Calculated properties

Calculations on TiMnCo4Sn2 [P4/nmm] (superlattice, 2/2 stacking) with SOGGA yield a density of states within about 0.4 eV of the Fermi energy of 0.490 states/eV per atom, a DOS spin polarization near EF of 27.36 % and a highest spin moment of any atom of 3.244 Bohr magnetons. With MACE-MPA-0 (machine-learned potential), we obtain for TaRuCoAl [F-43m] a V/N of 14 Å^3/atom. With DFT-HSE06, we obtain for ZnIn2GeAs2P2 [P-421m] (superlattice, 2/2 stacking) a calculated Eg of 1.1 eV. Calculations on Co2HfSi2 [I4/mmm] with PBEsol+DMFT yield a maximum long-time d-shell magnetic moment in the paramagnetic phase of 0.113 Bohr magnetons, a largest equal-time local magnetic moment of any d shell of 1.347 Bohr magnetons and a mass enhancement m*/m of 1.238. Calculations on MgPd3Cu2 [P-3m1] with DFT (LDA) yield a calculated Eg of 0.0 eV. With DFT (LDA), we obtain for Fe2Co4ZnSi [P4/nmm] (2 + 2 superlattice) a K0 of 244 GPa. Calculations on MgCdSe2 [I-42d] with M08-SO yield a calculated Eg of 3.9 eV. Calculations on MoWPt4 [Pmmm] (1 + 1 superlattice) with revTPSS (remark: doubtful: it includes the strain energy of another functional's geometry) yield a formation enthalpy of -0.4 eV atom⁻¹.